Computed values

Task: estimate the r²SCAN result for a (01-12) slab of gallium chromium hafnium selenide GaCr₃HfSe₈ [R3m] (terminated by 3 Se, with Cr₂Se beneath and, on the other side, terminated by 2 Se, with CrSe₂ beneath).
Answer: average surface energy of the two slab faces 0.35 J/m^2 and mean direction-averaged surface stress (tensile positive) 0.9 N/m

Q: What does r²SCAN give for a (101) slab of silver platinum gallium oxide AgPtGaO₄ [Imma] (Ga-terminated, with Ag beneath and, on the other side, Ag-terminated, with 3 O beneath)?
A: The average surface energy of the two slab faces is 1.37 J/m^2 and the mean direction-averaged surface stress (tensile positive) is 0.6 N/m.

Task: estimate the r²SCAN result for a (110) slab of spinel CuZr₂S₄ (ZrS₂-terminated, with CuZrS₂ beneath and, on the other side, CuZrS₂-terminated, with ZrS₂ beneath).
Answer: average surface energy of the two slab faces 1.01 J/m^2 and mean direction-averaged surface stress (tensile positive) 0.5 N/m

Task: estimate the r²SCAN+U result for a (11-1) slab of Co₃AsO₈ [C2/m] (terminated by 2 O, with 2 Co beneath and, on the other side, CoAsO₄-terminated, with 2 O beneath).
Answer: average surface energy of the two slab faces 1.08 J/m^2, filled surface-state position with respect to the VB maximum 0.19 eV, bulk CBM minus lowest unoccupied surface-state energy 0.74 eV and mean direction-averaged surface stress (tensile positive) 0.6 N/m

Q: What does r²SCAN give for the (10-10) surface of Er2NiAs2 [P63/mmc] (ending in As (out of Er2As) over 2 Er (out of Er2As) and Ni2As2)?
A: The average surface energy of the two slab faces is 1.37 J/m^2 and the mean direction-averaged surface stress (tensile positive) is 0.8 N/m.

Q: What does r²SCAN give for the (0001) surface of PrMgPt [P-62m] (ending in Pr3Pt over Mg3Pt2 and, on the other side, ending in Mg3Pt2 over Pr3Pt)?
A: The average surface energy of the two slab faces is 1.12 J/m^2 and the mean direction-averaged surface stress (tensile positive) is 1.0 N/m.

Q: What does r²SCAN give for the (11-21) surface of Gd2Zn6Ge3 [P-62m] (ending in half a plane of Zn over 4 Zn and, on the other side, ending in half a plane of Zn over Ge)?
A: The average surface energy of the two slab faces is 1.08 J/m^2 and the mean direction-averaged surface stress (tensile positive) is 1.3 N/m.

Task: estimate the r²SCAN result for a (001) slab of Zr-Cu compound ZrCu [Cm] (terminated by 2 Zr, with 2 Cu beneath and, on the other side, Zr-terminated, with Zr and 2 Cu beneath).
Answer: average surface energy of the two slab faces 1.64 J/m^2 and mean direction-averaged surface stress (tensile positive) 1.2 N/m